First-principles data

Task: estimate the r2SCAN+rVV10 result for the (10-1) Ta2AgTe4 surface (Pm, monoclinic).
Answer: surface energy per unit area 0.4 J/m2

Task: estimate the DFT (r2SCAN) result for glaserite-type Ru2NaRb3O8.
Answer: shear modulus 17 GPa and Young's modulus 43 GPa